Relaxed structures from a DFT study of interstitial O near the interface of Al2O3 on Ge(001)

They can include metastable forms and reference structures, such as a clean host or a free molecule. Learned potentials proposed many of the starting structures, and made any amorphous part.

A periodic cell (Al52Ge96H4O91, charge -1, net moment 1 μB), relaxed in HSE06:
243
Lattice="11.3521 0 0 0 11.3521 0 0.9681 0.4424 29.8057" pbc="T T T"
O 6.459 0.145 0.054
O 8.572 8.571 0.09
Ge 5.17 10.377 0.613
Ge 2.381 1.598 0.666
Ge 7.481 1.407 0.82
Ge 10.821 4.696 0.817
Ge 1.334 6.352 0.762
Ge 7.559 7.22 0.838
Ge 9.937 9.554 0.876
Ge 3.43 5.435 1.845
Ge 5.952 3.067 1.92
Ge 0.645 2.925 1.998
Ge 9 5.653 2.136
Ge 0.382 8.297 2.052
Ge 6.014 8.602 2.105
Ge 3.451 11.335 2.103
Ge 8.903 11.34 2.221
Ge 10.495 1.447 3.39
Ge 4.552 7.073 3.378
Ge 1.845 9.89 3.351
Ge 4.757 1.531 3.493
Ge 7.486 4.234 3.453
Ge 1.971 4.319 3.521
Ge 10.299 7.117 3.622
Ge 7.485 9.917 3.596
Ge 8.997 2.856 4.828
Ge 6.086 5.743 4.822
Ge 0.491 11.36 4.838
Ge 3.288 2.856 4.941
Ge 0.424 5.658 4.911
Ge 3.221 8.516 4.856
Ge 6.087 11.413 4.927
Ge 8.905 8.546 5.011
Ge 1.85 1.443 6.322
Ge 7.552 1.466 6.295
Ge 4.695 4.326 6.296
Ge 10.346 4.273 6.313
Ge 1.805 7.128 6.311
Ge 7.455 7.116 6.343
Ge 4.63 9.976 6.276
Ge 10.369 10.005 6.306
Ge 0.4 2.869 7.721
Ge 6.106 2.899 7.701
Ge 3.245 5.721 7.712
Ge 8.912 5.701 7.713
Ge 0.39 8.557 7.723
Ge 6.043 8.581 7.713
Ge 3.255 11.383 7.73
Ge 8.945 11.412 7.733
Ge 4.666 1.48 9.132
Ge 1.807 4.314 9.137
Ge 7.502 4.309 9.134
Ge 10.299 7.146 9.147
Ge 4.622 7.175 9.123
Ge 1.799 9.993 9.115
Ge 7.473 10.002 9.13
Ge 10.327 1.495 9.156
Ge 3.191 2.865 10.548
Ge 6.071 5.762 10.487
Ge 3.181 8.578 10.526
Ge 0.411 11.43 10.524
Ge 8.888 2.9 10.567
Ge 0.385 5.744 10.568
Ge 8.866 8.575 10.559
Ge 6.096 11.452 10.575
Ge 4.636 4.346 11.846
Ge 4.577 10.031 11.894
Ge 10.298 10.063 11.895
Ge 1.761 1.469 12.03
Ge 7.504 1.518 12.048
Ge 10.323 4.295 11.975
Ge 1.762 7.224 11.997
Ge 7.414 7.16 11.98
Ge 5.992 3 13.342
Ge 3.237 5.734 13.267
Ge 8.89 5.734 13.345
Ge 5.928 8.624 13.319
Ge 11.677 8.726 13.371
Ge 3.205 11.388 13.418
Ge 9.024 11.471 13.424
Ge 11.615 2.816 13.472
Ge 1.844 4.286 14.646
Ge 7.404 10.076 14.598
Ge 10.222 7.286 14.704
Ge 4.68 1.473 14.763
Ge 7.483 4.321 14.8
Ge 4.504 7.185 14.766
Ge 1.675 10.141 14.927
Ge 10.157 1.604 15.149
Ge 11.803 5.863 15.833
Ge 6.508 0.49 15.978
Ge 6.28 6.053 16.014
Ge 8.575 8.564 16.043
Ge 3.118 2.778 16.13
Ge 2.793 8.345 16.151
Ge 7.963 2.484 16.369
Ge 0.58 0.439 16.562
O 7.463 7.253 16.691
O 1.513 7.059 16.822
H 11.083 5.178 17.011
O 1.756 1.921 17.104
O 6.366 3.197 17.376
O 9.086 9.506 17.39
H 6.042 11.466 17.367
O 3.569 9.121 17.471
O 3.562 3.563 17.661
O 5.766 5.874 17.736
O 8.692 2.365 18.057
O 11.678 11.019 18.081
O 6.45 9.179 18.198
Al 5.222 4.246 18.401
Al 6.572 7.379 18.545
Al 1.801 3.175 18.569
Al 0.958 6.775 18.571
Al 4.759 9.201 18.688
O 1.656 5.11 18.79
Al 7.019 2.453 18.951
O 11.367 3.087 18.998
Al 8.316 9.401 18.985
O 5.751 1.312 19.163
O 1.209 8.345 19.171
O 10.714 6.229 19.319
O 8.11 7.607 19.384
Al 11.653 9.802 19.369
Al 9.818 2.251 19.555
O 5.035 7.716 19.585
O 6.57 3.97 19.761
O 4.327 4.797 19.826
O 10.024 9.198 19.837
O 4.414 10.451 19.887
Al 11.145 4.604 20.033
O 7.668 10.691 20.033
O 2.442 3.048 20.223
Al 5.988 11.335 20.164
O 8.062 1.924 20.328
Al 2.668 4.962 20.312
Al 9.754 7.469 20.305
O 10.187 0.75 20.601
O 9.705 3.776 20.689
O 1.304 10.742 20.68
O 2.91 6.62 21.049
Al 3.051 10.547 21.041
Al 5.564 4.457 21.143
O 1.018 5.003 21.259
Al 4.477 7.545 21.274
Al 8.428 0.373 21.371
Al 8.31 3.168 21.583
Al 11.562 0.47 21.651
O 5.604 6.162 21.681
O 11.13 7.43 21.705
O 8.733 7.011 21.783
Al 2.652 2.439 21.87
Al 1.353 6.649 21.896
O 6.234 11.617 21.922
O 3.405 0.717 21.981
O 3.455 9.071 21.954
O 4.486 3.336 22.065
O 6.221 8.565 22.067
Al 7.027 7.021 22.236
O 0.912 1.927 22.318
O 7.16 4.209 22.374
O 8.62 1.738 22.603
O 8.422 10.409 22.698
Al 4.887 0.69 22.988
Al 9.98 7.172 23.021
Al 6.71 9.885 23.119
O 11.215 10.946 23.163
O 2.497 3.285 23.51
O 1.719 6.692 23.544
Al 3.796 9.191 23.701
Al 4.214 3.498 23.805
O 5.076 10.471 23.799
O 7.317 6.462 23.889
Al 0.806 2.718 24.036
Al 9.695 10.335 23.979
Al 7.039 4.614 24.127
O 10.344 5.848 24.148
O 9.886 8.528 24.14
O 4.441 7.697 24.171
O 4.809 1.879 24.299
Al 8.729 1.898 24.316
O 10.198 2.909 24.364
O 5.21 4.795 24.544
O 2.547 10.114 24.622
Al 0.983 10.979 24.581
Al 12.08 5.993 24.682
O 7.279 2.845 24.763
O 7.061 9.125 24.831
O 8.949 11.635 25.016
O 1.236 1.3 25.076
O 12.037 4.288 25.152
Al 9.938 4.44 25.298
Al 4.759 6.449 25.27
Al 7.557 7.454 25.32
O 8.182 4.837 25.597
O 11.128 10.127 25.563
Al 10.56 8.34 25.879
Al 5.182 1.414 25.993
O 11.878 7.144 25.998
O 6.544 11.693 26.18
O 3.356 6.113 26.269
O 6.221 6.819 26.339
Al 6.402 9.943 26.305
O 8.926 7.661 26.387
Al 3.194 10.233 26.368
O 3.679 0.666 26.461
Al 7.401 3.49 26.54
O 2.618 3.211 26.628
Al 2.053 1.522 26.803
Al 8.343 11.696 26.772
Al 12.054 3.871 26.944
O 4.82 9.586 26.884
O 5.682 2.848 26.962
O 10.274 4.012 27.001
O 2.63 8.648 26.956
O 8.397 2.155 27.051
Al 1.914 7.054 27.167
O 1.636 11.054 27.204
Al 3.068 4.727 27.29
O 7.875 9.956 27.361
Al 11.221 10.576 27.449
O 11.868 2.223 27.55
O 10.617 8.923 27.601
O 9.949 11.755 27.579
O 1.444 5.302 27.651
Al 10.061 2.257 27.84
Al 8.915 8.621 27.981
Al 6.466 6.559 28.128
O 6.806 4.703 28.154
Al 3.901 8.533 28.343
Ge 5.427 3.631 28.573
O 4.115 4.713 28.624
O 5.236 7.513 28.809
O 2.525 7.299 28.885
O 7.987 7.315 28.89
Al 2.144 10.981 28.979
O 2.572 1.312 29.066
H 5.673 10.304 29.079
H 11.135 4.761 29.309
O 11.781 10.659 29.281
O 3.352 9.872 29.352
O 9.59 2.536 29.51
O 5.025 2.475 29.8

A periodic cell (Al52Ge96H4O91, charge -2), relaxed in HSE06:
243
Lattice="11.3521 0 0 0 11.3521 0 0.9681 0.4424 29.8057" pbc="T T T"
O 8.514 8.616 0.076
Ge 5.068 10.457 0.443
Ge 2.048 1.78 0.507
Ge 7.548 1.323 0.7
Ge 10.682 4.813 0.724
Ge 1.311 6.348 0.788
Ge 7.442 7.282 0.773
Ge 9.915 9.505 0.854
Ge 5.909 2.909 1.595
Ge 3.372 5.385 1.826
Ge 3.331 0.177 1.869
Ge 0.358 2.959 1.925
Ge 0.33 8.292 2.046
Ge 5.838 8.657 1.972
Ge 8.888 5.773 2.075
Ge 8.849 11.279 2.171
Ge 7.265 4.344 3.226
Ge 1.737 10.039 3.213
Ge 4.605 1.62 3.344
Ge 4.354 7.161 3.288
Ge 10.291 1.507 3.357
Ge 1.779 4.341 3.427
Ge 7.319 9.941 3.5
Ge 10.183 7.178 3.608
Ge 8.752 2.932 4.696
Ge 5.913 5.827 4.7
Ge 0.358 0.094 4.76
Ge 5.96 0.145 4.804
Ge 3.148 2.93 4.843
Ge 3.079 8.648 4.756
Ge 0.294 5.701 4.864
Ge 8.76 8.616 4.951
Ge 7.402 1.53 6.224
Ge 10.175 4.315 6.215
Ge 4.568 4.39 6.208
Ge 1.689 7.208 6.224
Ge 4.513 10.057 6.193
Ge 10.251 10.068 6.237
Ge 1.747 1.491 6.25
Ge 7.331 7.146 6.262
Ge 0.271 2.922 7.63
Ge 5.974 2.963 7.641
Ge 3.135 5.796 7.634
Ge 5.933 8.639 7.629
Ge 8.83 0.13 7.662
Ge 8.793 5.751 7.657
Ge 0.274 8.613 7.662
Ge 3.145 11.439 7.678
Ge 4.556 1.535 9.088
Ge 10.229 1.544 9.101
Ge 1.692 4.374 9.059
Ge 7.394 4.354 9.086
Ge 4.526 7.231 9.064
Ge 10.194 7.195 9.096
Ge 1.697 10.037 9.067
Ge 7.375 10.051 9.067
Ge 5.977 5.818 10.445
Ge 3.083 2.927 10.498
Ge 8.801 2.95 10.525
Ge 11.645 5.795 10.525
Ge 3.093 8.627 10.485
Ge 8.776 8.631 10.518
Ge 6.004 11.501 10.527
Ge 11.668 11.479 10.484
Ge 4.55 4.391 11.811
Ge 10.245 4.337 11.948
Ge 7.339 7.202 11.948
Ge 4.503 10.069 11.864
Ge 10.222 10.106 11.877
Ge 1.677 1.514 11.997
Ge 7.429 1.554 12.012
Ge 1.688 7.262 11.967
Ge 5.93 3.048 13.307
Ge 3.168 5.774 13.255
Ge 8.82 5.775 13.328
Ge 5.863 8.663 13.302
Ge 11.62 8.768 13.355
Ge 3.137 11.432 13.39
Ge 8.95 11.514 13.415
Ge 11.546 2.858 13.463
Ge 1.791 4.317 14.648
Ge 7.343 10.102 14.6
Ge 4.634 1.51 14.73
Ge 10.174 7.319 14.691
Ge 7.443 4.327 14.794
Ge 4.466 7.205 14.761
Ge 1.641 10.163 14.928
Ge 10.114 1.628 15.165
Ge 11.761 5.903 15.839
Ge 6.445 0.515 15.98
Ge 6.253 6.07 16.018
Ge 8.537 8.597 16.045
Ge 3.096 2.81 16.133
Ge 2.779 8.367 16.168
Ge 7.925 2.493 16.419
Ge 0.567 0.457 16.584
O 7.446 7.266 16.686
O 1.497 7.072 16.828
H 11.047 5.222 17.023
O 1.751 1.94 17.115
O 6.404 3.186 17.407
O 9.081 9.524 17.389
H 5.925 11.498 17.354
O 3.595 9.12 17.479
O 3.589 3.556 17.666
O 5.774 5.873 17.748
O 8.711 2.343 18.102
O 11.709 11.015 18.098
O 6.471 9.184 18.218
Al 5.257 4.243 18.436
Al 1.825 3.172 18.61
Al 0.987 6.76 18.597
Al 6.595 7.384 18.57
Al 4.78 9.201 18.712
O 1.703 5.103 18.808
Al 7.068 2.445 19.019
O 11.393 3.085 19.039
Al 8.355 9.404 19.011
O 5.81 1.291 19.188
O 1.251 8.336 19.179
O 10.748 6.208 19.342
O 8.146 7.605 19.392
Al 11.704 9.798 19.398
Al 9.852 2.235 19.622
O 5.065 7.712 19.603
O 6.599 3.974 19.764
O 10.069 9.184 19.832
O 4.362 4.761 19.866
O 4.455 10.445 19.921
Al 11.178 4.595 20.088
O 7.715 10.683 20.073
Al 6.034 11.325 20.211
O 2.48 3.031 20.257
Al 2.707 4.952 20.345
Al 9.798 7.46 20.329
O 8.105 1.93 20.411
O 10.229 0.739 20.658
O 1.358 10.727 20.708
O 9.763 3.755 20.765
O 2.965 6.609 21.068
Al 3.107 10.53 21.099
Al 5.622 4.417 21.187
O 1.069 5.009 21.287
Al 4.542 7.524 21.307
Al 8.441 0.359 21.463
Al 11.614 0.453 21.702
Al 8.401 3.13 21.702
O 5.663 6.132 21.684
O 11.185 7.424 21.704
O 8.8 6.974 21.801
Al 2.727 2.409 21.908
Al 1.412 6.662 21.919
O 3.482 0.687 22.036
O 3.518 9.04 21.986
O 6.307 11.628 21.961
O 4.566 3.275 22.108
O 6.282 8.517 22.093
Al 7.091 6.968 22.264
O 0.987 1.9 22.356
O 7.217 4.187 22.402
O 8.687 1.709 22.716
O 8.482 10.355 22.735
Al 10.062 7.123 23.045
Al 4.965 0.663 23.069
Al 6.783 9.811 23.177
O 11.298 10.911 23.204
O 2.576 3.257 23.533
O 1.778 6.75 23.564
Al 3.863 9.131 23.74
O 5.152 10.413 23.816
Al 4.291 3.444 23.865
O 7.392 6.42 23.905
Al 9.779 10.282 24.013
Al 0.901 2.677 24.101
Al 7.11 4.572 24.18
O 10.489 5.808 24.158
O 4.478 7.624 24.208
O 9.989 8.475 24.158
O 4.866 1.835 24.399
O 10.309 2.88 24.427
Al 8.794 1.897 24.462
O 5.275 4.757 24.562
Al 1.067 10.945 24.634
Al 0.87 5.96 24.717
O 2.627 10.068 24.652
O 7.296 2.839 24.82
O 7.126 9.071 24.86
O 9.035 11.573 25.037
O 1.356 1.258 25.119
O 0.847 4.264 25.196
Al 10.074 4.427 25.349
Al 4.766 6.367 25.328
Al 7.594 7.385 25.356
O 8.326 4.805 25.572
O 11.202 10.058 25.583
Al 10.653 8.242 25.909
Al 5.287 1.443 26.141
O 11.98 7.029 26.099
O 6.639 11.676 26.218
O 3.389 5.955 26.336
O 6.243 6.775 26.338
Al 6.481 9.923 26.325
O 8.996 7.598 26.374
Al 3.275 10.178 26.39
O 3.784 0.614 26.548
O 2.79 3.179 26.736
Al 7.529 3.532 26.655
Al 8.441 11.655 26.779
Al 2.189 1.48 26.915
O 8.615 2.145 26.865
O 4.902 9.574 26.901
Al 0.931 3.864 26.991
O 10.472 4.048 27.044
O 2.757 8.559 26.983
O 5.866 2.776 27.224
Al 2.079 6.92 27.224
O 1.698 10.945 27.197
O 7.958 9.919 27.36
Al 11.266 10.503 27.44
O 11.974 2.197 27.526
Al 3.382 4.581 27.636
O 10.664 8.85 27.622
O 10.033 11.716 27.606
Al 10.199 2.255 27.775
O 1.692 5.175 27.909
Al 8.946 8.545 27.955
O 7.266 4.653 28.121
Al 6.353 6.412 28.123
O 4.939 5.191 28.259
Al 4.008 8.524 28.386
Ge 5.792 3.721 28.882
O 2.647 7.277 28.939
O 8.016 7.271 28.872
O 5.429 7.683 28.884
H 5.596 10.462 28.879
O 2.486 1.191 28.993
Al 2.152 10.853 28.971
H 10.965 4.942 29.212
O 3.897 3.39 29.312
O 11.798 10.578 29.28
O 9.657 2.503 29.437
O 3.404 9.83 29.422
O 7.342 0.674 29.694

A periodic cell (Al52Ge96H4O91, charge +1, net moment 1 μB), relaxed in HSE06:
243
Lattice="11.3521 0 0 0 11.3521 0 0.9681 0.4424 29.8057" pbc="T T T"
O 8.49 8.757 0.1
Ge 2.014 2.379 0.275
Ge 4.466 4.092 0.488
O 3.802 2.089 0.593
Ge 7.493 1.521 0.677
Ge 10.593 4.869 0.781
Ge 1.119 6.495 0.766
Ge 7.315 7.573 0.836
Ge 9.895 9.671 0.866
Ge 3.134 5.654 1.923
Ge 0.352 3.045 2.024
Ge 6.104 2.987 2.036
Ge 8.804 5.892 2.116
Ge 0.274 8.393 2.057
Ge 3.982 10.717 2.092
Ge 8.748 11.371 2.136
Ge 5.71 8.833 2.285
Ge 1.881 9.882 3.259
Ge 4.795 1.363 3.429
Ge 10.352 1.422 3.355
Ge 1.871 4.263 3.506
Ge 7.491 4.346 3.481
Ge 4.538 7.045 3.457
Ge 10.257 7.159 3.631
Ge 7.44 9.96 3.641
Ge 0.485 11.376 4.741
Ge 3.275 2.763 4.825
Ge 8.957 2.88 4.824
Ge 0.394 5.673 4.899
Ge 6.037 5.713 4.883
Ge 3.148 8.491 4.868
Ge 6.112 0.086 5.019
Ge 8.879 8.57 5.015
Ge 1.817 1.433 6.269
Ge 7.553 1.508 6.34
Ge 4.635 4.252 6.261
Ge 10.321 4.284 6.296
Ge 1.757 7.12 6.329
Ge 7.423 7.136 6.342
Ge 4.605 9.956 6.259
Ge 10.372 10.027 6.266
Ge 0.388 2.872 7.689
Ge 6.072 2.901 7.713
Ge 3.217 5.693 7.683
Ge 8.886 5.71 7.697
Ge 0.353 8.569 7.715
Ge 6.012 8.582 7.716
Ge 3.218 11.372 7.693
Ge 8.961 11.427 7.724
Ge 4.641 1.46 9.106
Ge 10.333 1.499 9.146
Ge 1.792 4.305 9.118
Ge 7.479 4.317 9.122
Ge 4.604 7.148 9.101
Ge 10.274 7.15 9.13
Ge 1.783 9.987 9.097
Ge 7.467 10.006 9.102
Ge 3.191 2.862 10.525
Ge 8.877 2.901 10.545
Ge 0.372 5.746 10.539
Ge 6.06 5.762 10.488
Ge 3.169 8.566 10.504
Ge 8.846 8.579 10.543
Ge 0.41 11.43 10.516
Ge 6.075 11.439 10.55
Ge 4.633 4.337 11.839
Ge 10.319 4.296 11.942
Ge 4.569 10.014 11.875
Ge 10.297 10.054 11.871
Ge 1.78 1.46 11.997
Ge 7.486 1.509 12.01
Ge 1.755 7.211 11.971
Ge 7.403 7.165 11.969
Ge 5.99 2.979 13.335
Ge 3.231 5.729 13.259
Ge 8.909 5.747 13.322
Ge 5.918 8.62 13.32
Ge 11.641 2.829 13.426
Ge 11.666 8.71 13.351
Ge 3.203 11.383 13.405
Ge 8.996 11.459 13.393
Ge 1.846 4.283 14.641
Ge 7.41 10.054 14.596
Ge 10.234 7.277 14.707
Ge 4.678 1.452 14.761
Ge 7.509 4.317 14.752
Ge 4.502 7.176 14.753
Ge 1.671 10.118 14.889
Ge 10.209 1.58 15.05
Ge 11.806 5.85 15.84
Ge 6.476 0.424 15.989
Ge 6.302 6.046 16.009
Ge 8.589 8.552 16.045
Ge 3.122 2.772 16.122
Ge 2.781 8.327 16.171
Ge 7.799 2.496 16.428
Ge 0.606 0.446 16.58
O 7.484 7.234 16.67
O 1.513 7.047 16.825
H 11.079 5.157 17.007
O 1.759 1.912 17.093
O 6.325 3.165 17.358
O 9.086 9.507 17.383
H 5.997 11.459 17.392
O 3.571 9.129 17.458
O 3.558 3.565 17.647
O 5.777 5.863 17.72
O 8.656 2.35 18.037
O 11.682 11.012 18.071
O 6.446 9.155 18.18
Al 5.193 4.259 18.406
Al 1.798 3.184 18.573
Al 0.956 6.775 18.591
Al 6.567 7.368 18.566
Al 4.758 9.191 18.688
O 1.649 5.108 18.795
Al 6.997 2.429 18.99
O 11.364 3.086 18.965
Al 8.323 9.387 18.985
O 5.749 1.271 19.157
O 1.22 8.354 19.154
O 10.713 6.23 19.319
O 8.112 7.596 19.383
Al 11.655 9.799 19.382
Al 9.82 2.249 19.536
O 5.028 7.701 19.579
O 6.529 3.964 19.713
O 4.316 4.83 19.819
O 10.025 9.187 19.833
O 4.416 10.421 19.903
Al 11.153 4.603 20.023
O 7.667 10.68 20.022
O 2.451 3.048 20.211
Al 5.984 11.311 20.191
O 8.061 1.926 20.334
Al 2.662 4.961 20.33
Al 9.748 7.46 20.325
O 10.207 0.727 20.537
O 9.718 3.765 20.665
O 1.311 10.729 20.677
Al 5.572 4.47 21.133
O 2.898 6.62 21.06
Al 3.053 10.521 21.065
Al 8.469 0.344 21.343
O 1.013 4.999 21.263
Al 4.472 7.539 21.271
Al 11.566 0.475 21.63
Al 8.36 3.152 21.606
O 5.603 6.167 21.691
O 11.113 7.41 21.709
O 8.718 7.026 21.808
Al 2.672 2.427 21.857
Al 1.343 6.645 21.912
O 6.233 11.588 21.946
O 3.41 0.701 21.977
O 4.502 3.35 22.041
O 3.46 9.042 21.984
O 6.194 8.558 22.093
O 0.914 1.933 22.285
O 7.204 4.25 22.313
Al 7.017 7.026 22.276
O 8.754 1.698 22.557
O 8.432 10.378 22.668
Al 4.877 0.665 23.013
Al 9.972 7.171 23.044
Al 6.707 9.894 23.119
O 11.22 10.932 23.135
O 2.512 3.291 23.471
O 1.683 6.726 23.563
Al 3.803 9.149 23.738
Al 4.23 3.512 23.788
O 5.07 10.446 23.823
O 7.322 6.485 23.942
Al 9.703 10.309 23.943
Al 0.82 2.753 23.996
Al 7.043 4.627 24.079
O 10.311 5.855 24.201
O 9.931 8.526 24.162
O 4.787 1.885 24.267
Al 8.809 1.874 24.269
O 4.408 7.678 24.326
O 10.229 2.943 24.361
O 7.325 2.805 24.543
O 5.232 4.825 24.498
Al 0.991 10.971 24.543
O 2.549 10.109 24.623
Al 12.055 6.003 24.699
O 7.065 9.148 24.844
O 1.241 1.304 25.013
O 8.989 11.611 24.977
O 12.113 4.302 25.116
Al 9.877 4.445 25.328
Al 4.836 6.416 25.381
Al 7.566 7.491 25.379
O 8.103 4.759 25.629
O 11.18 10.13 25.58
Al 10.623 8.348 25.916
Al 5.161 1.526 25.998
O 6.546 0.416 26.134
O 11.937 7.128 26.053
Al 7.281 3.282 26.303
Al 6.377 10.022 26.279
O 3.669 0.693 26.418
O 8.966 7.695 26.409
Al 3.197 10.259 26.356
O 6.265 6.888 26.465
O 2.661 3.219 26.62
O 3.62 6.051 26.598
Al 2.055 1.543 26.675
Al 8.363 11.718 26.713
O 5.656 2.995 26.792
O 8.482 2.179 26.88
Al 12.142 3.915 26.89
O 10.351 4.081 26.992
O 2.669 8.656 26.965
O 4.824 9.689 26.954
Al 2.017 7.01 27.205
O 1.65 11.104 27.226
O 7.863 10.026 27.334
Al 11.234 10.623 27.433
O 11.902 2.25 27.481
Al 3.228 4.59 27.491
O 9.953 0.44 27.57
O 10.631 8.973 27.64
Al 10.099 2.316 27.743
O 1.56 5.276 27.689
Al 8.909 8.71 27.946
Al 6.32 6.798 28.285
H 4.953 0.587 28.398
Al 3.848 8.7 28.402
O 6.28 5.155 28.908
O 2.463 7.414 28.935
O 7.895 7.538 28.921
O 5.15 7.769 29.024
Al 2.111 11.14 28.996
O 2.594 1.448 29.114
O 3.618 4.263 29.19
H 11.023 4.913 29.228
O 11.763 10.785 29.304
O 9.645 2.636 29.426
O 3.325 10.048 29.401
O 7.199 1.059 29.58
Ge 5.454 0.882 29.785
